At the HSE06@PBE level, ordered Ge<sub>0.5</sub>Si<sub>0.5</sub>O<sub>2</sub>(110) surface (I4<sub>1</sub>md) (6.5-Å-thick slab) shows a calculated smallest direct gap of 4.835 eV.
At the DFT (PBE) level, RbZnBr3 (P63/mmc) shows a volume of 32.2 Å³ per atom.
At the DFT (PBEsol) level, CoFe<sub>3</sub>(100) surface (Pmma) (7.9-Å-thick slab) shows a work function of 4.95 eV.
At the PBE+D3(BJ) level, Al<sub>2</sub>GaPAs<sub>2</sub>(11-20) surface (P3m1) (7.9-Å-thick slab) (remark: doubtful: it includes the strain energy of another functional's geometry) shows a surface energy of 0.94 J/m².
According to DFT (PBEsol), NiPt<sub>2</sub>Co (Cmmm) has a lattice constant a of 5.341 Å, a lattice constant b of 14.45 Å, a lattice constant c of 2.671 Å, a density of 16.36 g/cm³, a mean distance to the nearest neighbour of 2.605 Å and a mean distance from Pt to its 12 nearest neighbours of 2.632 Å.
According to DFT (PBE), cubic cesium iodide(110) surface (9.9-Å-thick slab) has a surface energy of 0.11 J/m².
At the DFT (PBEsol) level, Sn<sub>2</sub>AuPd(11-20) surface (P-3m1) (6.4-Å-thick slab) (remark: doubtful: it includes the strain energy of another functional's geometry) shows a surface energy of 0.92 J/m².
According to DFT (PBEsol), ordered Hf<sub>0.5</sub>Ti<sub>0.5</sub>Si (Pmn2<sub>1</sub>) has a lattice constant a of 3.687 Å, a lattice constant b of 6.641 Å and a lattice constant c of 5.098 Å.